{"formula": "barium calcium germanide (BaCaGe)", "sg": "Pnma, No. 62", "case": "(100) slab, 4.2 Å film", "xc": "DFT (r2SCAN)", "surface energy [J/m2]": 0.5}
{"formula": "tetragonal yttrium niobate(001) surface", "sg": "I41/a, No. 88", "case": "8.2 Å film", "xc": "r2SCAN+D3(BJ)", "surface energy [J/m2]": 1.2}
{"formula": "titanium mercury bromide (Ti2HgBr4)", "sg": "C2/m, No. 12", "case": "(010) slab, 8.6 Å film", "xc": "PET-OMat-S (machine-learned potential)", "surface energy [J/m2]": 0.2}
{"formula": "Y-Ag-Al compound YAg2Al", "sg": "Fm-3m, No. 225", "case": "(110) slab, 9.5 Å film", "xc": "DFT (PBEsol)", "surface energy [J/m2]": 1.2}
{"formula": "Pd-Al compound Pd5Al6", "sg": "C2/m, No. 12", "case": "(010) slab, 12.6 Å film", "xc": "hybrid DFT (HSE06)", "remark": "doubtful: it includes the strain energy of another functional's geometry", "surface energy [J/m2]": 1.3}
{"formula": "strontium bismuth oxide (Sr4Bi2O)", "sg": "I4mm, No. 107", "case": "(100) slab, 5.0 Å film", "xc": "DFT (PBEsol)", "surface energy [J/m2]": 0.6}
{"formula": "Nb-Cu compound Nb5Cu", "sg": "P4/mmm, No. 123", "case": "(110) slab, 9.3 Å film", "xc": "rev-vdW-DF2", "remark": "doubtful: it includes the strain energy of another functional's geometry", "surface energy [J/m2]": 2.4}
{"formula": "Pt-Ni compound Pt3Ni4", "sg": "Immm, No. 71", "case": "(010) slab, 7.1 Å film", "xc": "DFT (PBEsol)", "surface energy [J/m2]": 2.4}
{"formula": "Y-Ti-Co compound YTi2Co2", "sg": "I4/mmm, No. 139", "case": "(100) slab, 4.1 Å film", "xc": "BEEF-vdW", "remark": "doubtful: it includes the strain energy of another functional's geometry", "surface energy [J/m2]": 1.8}
{"formula": "Ti3V2C5", "sg": "C2/m", "case": "(010) surface, 6.3 Å film", "xc": "DFT (r2SCAN)", "surface energy [J/m2]": 1.5}
{"formula": "MgSnSi2O6(001) surface", "sg": "C2/c, No. 15", "case": "5.1 Å film", "xc": "HISS", "remark": "doubtful: it includes the strain energy of another functional's geometry", "surface energy [J/m2]": 0.7}
{"formula": "Pd4Au3", "sg": "Immm", "case": "(010) surface, 3.9 Å film", "xc": "EAM (force field)", "surface energy [J/m2]": 1.4}
{"formula": "Sc-Ga compound Sc3Ga", "sg": "Pm-3m, No. 221", "case": "(111) slab, 10.0 Å film", "xc": "HSE12s", "remark": "doubtful: it includes the strain energy of another functional's geometry", "surface energy [J/m2]": 1.2}
{"formula": "yttrium bismuth oxide (YBiO3)", "sg": "R-3, No. 148", "case": "(0001) slab, 9.8 Å film", "xc": "hybrid DFT (HSE06)", "surface energy [J/m2]": 0.9}
{"formula": "Zr2In", "sg": "C2/m", "case": "(001) surface, 13.8 Å film", "xc": "r2SCAN+rVV10", "surface energy [J/m2]": 1.7}
{"formula": "vanadium titanium silicide (VTiSi4)", "sg": "F222, No. 22", "case": "(110) slab, 4.0 Å film", "xc": "DFT (r2SCAN)", "remark": "doubtful: it includes the strain energy of another functional's geometry", "surface energy [J/m2]": 1.9}
{"formula": "Fe-Pt-Pd compound Fe5Pt5Pd2", "sg": "C2/m, No. 12", "case": "(100) slab, 12.1 Å film", "xc": "EAM (force field)", "surface energy [J/m2]": 2.4}
{"formula": "In5As2Sb3", "sg": "R-3m", "case": "(11-20) surface, 6.1 Å film", "xc": "DFT (PBEsol)", "surface energy [J/m2]": 0.5}
{"formula": "Ti3SiO(110) surface", "sg": "Cmcm, No. 63", "case": "9.0 Å film", "xc": "DFT (PBEsol)", "surface energy [J/m2]": 2.3}
{"formula": "Mg-Mn-Ni compound Mg2MnNi3", "sg": "P63/mmc, No. 194", "case": "(10-10) slab, 8.4 Å film", "xc": "HISS", "remark": "doubtful: it includes the strain energy of another functional's geometry", "surface energy [J/m2]": 1.1}
{"formula": "tantalum tungsten carbide (Ta4WC5)", "sg": "C2/m, No. 12", "case": "(100) slab, 13.5 Å film", "xc": "DFT (PBEsol)", "surface energy [J/m2]": 3.5}
{"formula": "MoCo5", "sg": "P-62m", "case": "(10-10) surface, 3.8 Å film", "xc": "vdW-DF2", "remark": "doubtful: it includes the strain energy of another functional's geometry", "surface energy [J/m2]": 2.1}
{"formula": "Sr-Pt-Zn compound Sr2PtZn", "sg": "P21/m, No. 11", "case": "(100) slab, 5.8 Å film", "xc": "DFT (r2SCAN)", "surface energy [J/m2]": 0.6}
{"formula": "indium gallium aluminum oxide (InGa2AlO6)", "sg": "C2/c, No. 15", "case": "(001) slab, 5.2 Å film", "xc": "r2SCAN+rVV10", "remark": "doubtful: it includes the strain energy of another functional's geometry", "surface energy [J/m2]": 1.5}
{"formula": "In2PSb", "sg": "P21/m", "case": "(010) surface, 11.0 Å film", "xc": "hybrid DFT (HSE06)", "remark": "doubtful: it includes the strain energy of another functional's geometry", "surface energy [J/m2]": 0.3}
{"formula": "Ir-Zn-Ga compound Ir2ZnGa", "sg": "P4/mmm, No. 123", "case": "(110) slab, 8.5 Å film", "xc": "vdW-DF-C09", "remark": "doubtful: it includes the strain energy of another functional's geometry", "surface energy [J/m2]": 2.5}
{"formula": "yttrium scandium nitride (YScN2)", "sg": "R-3m, No. 166", "case": "(10-10) slab, 4.8 Å film", "xc": "PET-MAD-S 1.6+D3(BJ) (machine-learned potential)", "surface energy [J/m2]": 3.3}
{"formula": "Fe-Rh-Au compound Fe2RhAu", "sg": "I4/mmm, No. 139", "case": "(100) slab, 7.6 Å film", "xc": "DFT (r2SCAN)", "surface energy [J/m2]": 2.1}
{"formula": "Ta-Pd-Al compound TaPd5Al4", "sg": "P4/mmm, No. 123", "case": "(110) slab, 8.4 Å film", "xc": "hybrid DFT (HSE06)", "remark": "doubtful: it includes the strain energy of another functional's geometry", "surface energy [J/m2]": 1.5}
{"formula": "nickel germanide (Ni3Ge2)", "sg": "R-3m, No. 166", "case": "(10-11) slab, 8.3 Å film", "xc": "DFT-LDA", "remark": "doubtful: it includes the strain energy of another functional's geometry", "surface energy [J/m2]": 1.8}
{"formula": "strontium orthogermanate(110) surface", "sg": "P21/m, No. 11", "case": "7.9 Å film", "xc": "DFT (PBEsol)", "surface energy [J/m2]": 0.9}
{"formula": "Nb-V-Mo compound Nb2V3Mo2", "sg": "R-3m, No. 166", "case": "(0001) slab, 18.7 Å film", "xc": "SevenNet-0 (machine-learned potential)", "surface energy [J/m2]": 3.0}